Simulation summary

InGaS3 (indium gallium sulfide) (space group Cmc2_1), +1.5% biaxial strain in the (010) plane by HSE06+D3 => frequency of the lowest Γ-point optical mode (negative values denote imaginary frequencies) 39.97 cm-1
Nb-W-Mo compound NbW4Mo (space group C2/m), at 4 GPa by r²SCAN => frequency of the lowest Γ-point optical mode (negative values denote imaginary frequencies) 152.2 cm-1
RbAuH2I4 (space group I222) by HISS => frequency of the lowest Γ-point optical mode (negative values denote imaginary frequencies) -424.8 cm-1
ordered Hg0.25Cd0.75Se0.25Te0.75 (space group R3m) by LDA => frequency of the lowest Γ-point optical mode (negative values denote imaginary frequencies) 18.91 cm-1
NaAgGa2Te4 (sodium silver gallium telluride) (space group I-4), -2.25% biaxial strain in the (001) plane, other dimensions held by r²SCAN => frequency of the lowest Γ-point optical mode (negative values denote imaginary frequencies) 18.54 cm-1
Zn2GaPN4 (space group I-4), +2% biaxial strain in the (001) plane by PET-MAD-S 1.6 (machine-learned potential) => frequency of the lowest Γ-point optical mode (negative values denote imaginary frequencies) 175.0 cm-1
rutile germanium dioxide, +4.5% shear strain between [001] and [110] by HSE12s => frequency of the lowest Γ-point optical mode (negative values denote imaginary frequencies) 180.0 cm-1
BaMg2S3 (space group Immm) by GGA-PBEsol => frequency of the lowest Γ-point optical mode (negative values denote imaginary frequencies) 70.99 cm-1
K2MnI5Br (space group I4mm), on the lattice of Rb2MnI5Br by PET-OMat-S (machine-learned potential) => frequency of the lowest Γ-point optical mode (negative values denote imaginary frequencies) -28.40 cm-1
chalcopyrite copper gallium sulfide (space group I-42d) by PET-MAD-S 1.6 (machine-learned potential) => frequency of the lowest Γ-point optical mode (negative values denote imaginary frequencies) 71.82 cm-1
MgCd5S4Te2 (space group P1) by r²SCAN => frequency of the lowest Γ-point optical mode (negative values denote imaginary frequencies) 37.01 cm-1
ordered Ta4Al0.5Ga0.5Ge (space group P422), -1.2% biaxial strain in the (001) plane by r²SCAN => frequency of the lowest Γ-point optical mode (negative values denote imaginary frequencies) 95.98 cm-1
Ti-Cr-Ni-Al compound TiCrNiAl (space group F-43m) by r²SCAN => frequency of the lowest Γ-point optical mode (negative values denote imaginary frequencies) 143.3 cm-1
Ir-Pd-In compound IrPd3In4 (space group P4/mmm) by GGA-PBEsol => frequency of the lowest Γ-point optical mode (negative values denote imaginary frequencies) 47.90 cm-1, ab-plane electron-phonon resistivity at 300 K 13.74 μΩ cm, 300 K lattice-scattering resistivity along c 12.28 μΩ cm, e-ph coupling constant 0.381, 300 K electron mean free path 10.73 nm
Ir-Pd-Cu-Al compound IrPdCuAl (space group F-43m), +0.5% uniaxial strain along [110] by r²SCAN => frequency of the lowest Γ-point optical mode (negative values denote imaginary frequencies) 155.0 cm-1
LaYGa2Ge2 (space group P-3m1) by PET-OMat-S (machine-learned potential) (remark: doubtful: this method may have relaxed the cell to another structure than the given one) => frequency of the lowest Γ-point optical mode (negative values denote imaginary frequencies) 95.30 cm-1
Nb-Pt compound Nb4Pt (space group Fmmm), on the lattice of Nb4Ni by r²SCAN => frequency of the lowest Γ-point optical mode (negative values denote imaginary frequencies) 54.73 cm-1
Sc2SSe2 (space group R-3m) by LDA => frequency of the lowest Γ-point optical mode (negative values denote imaginary frequencies) 72.94 cm-1
L10 manganese aluminum, -1.6% biaxial strain in the (110) plane by GGA-PBEsol => frequency of the lowest Γ-point optical mode (negative values denote imaginary frequencies) 292.3 cm-1
pyrite-type magnesium peroxide, +3% uniaxial strain along [001] by GGA-PBEsol => frequency of the lowest Γ-point optical mode (negative values denote imaginary frequencies) 209.8 cm-1
Ta-Mo-Pd compound Ta4MoPd (space group P4/mmm) by GGA-PBEsol => frequency of the lowest Γ-point optical mode (negative values denote imaginary frequencies) 75.98 cm-1
ScGaN2 (space group Cm) by HSE => frequency of the lowest Γ-point optical mode (negative values denote imaginary frequencies) 137.1 cm-1
CsKBr2 (space group R-3m), at 1 GPa by BLYP+D3 => frequency of the lowest Γ-point optical mode (negative values denote imaginary frequencies) 60.31 cm-1
Pt3Pd3Ge2Si (space group P-6) by GGA-PBEsol => frequency of the lowest Γ-point optical mode (negative values denote imaginary frequencies) 51.36 cm-1, ab-plane electron-phonon resistivity at 300 K 24.10 μΩ cm, 300 K lattice-scattering resistivity along c 17.62 μΩ cm, e-ph coupling constant 0.277, 300 K electron mean free path 11.24 nm
Hf-Zr-Cu compound HfZr2Cu (space group P4/mmm), +0.8% biaxial strain in the (001) plane by PET-OMat-S (machine-learned potential) => frequency of the lowest Γ-point optical mode (negative values denote imaginary frequencies) 96.07 cm-1
ZnIn3SbTe4 (space group P1) by HSE => frequency of the lowest Γ-point optical mode (negative values denote imaginary frequencies) 51.34 cm-1
CdSiN2 (space group I-42d), at 6 GPa by r²SCAN => frequency of the lowest Γ-point optical mode (negative values denote imaginary frequencies) 131.6 cm-1, Tr(κL)/3 at 300 K 29.36 W/(m·K), in-plane (⊥ c) lattice thermal conductivity at 300 K 30.44 W/(m·K), lattice thermal conductivity κL along c at 300 K 27.19 W/(m·K), directionally averaged lattice thermal conductivity at 300 K without isotope scattering 31.47 W/(m·K)
GaZn2SbSO5 (space group P1) by r²SCAN => frequency of the lowest Γ-point optical mode (negative values denote imaginary frequencies) 72.44 cm-1
ordered Ge0.25Sn0.75O2 (space group Pmmm) by GGA-PBEsol => frequency of the lowest Γ-point optical mode (negative values denote imaginary frequencies) 84.55 cm-1, Tr(κL)/3 at 300 K 18.33 W/(m·K), directionally averaged lattice thermal conductivity at 300 K without isotope scattering 18.85 W/(m·K)
Hg2Mn3S2Te3 (space group R3m) by PET-OMat-S (machine-learned potential) (remark: not the ground state) => frequency of the lowest Γ-point optical mode (negative values denote imaginary frequencies) 14.22 cm-1
ordered Sn0.5Ge0.5Se0.5Te0.5 (space group R3m) by PET-OMAD-S (machine-learned potential) => frequency of the lowest Γ-point optical mode (negative values denote imaginary frequencies) 60.48 cm-1
Pb2Cd2S3Te (space group Pm), +4.5% uniaxial strain along [010] by r²SCAN => frequency of the lowest Γ-point optical mode (negative values denote imaginary frequencies) 24.34 cm-1, mean electronic dielectric constant ε∞ 7.685, long-wavelength refractive index n∞ averaged over polarisation directions 2.772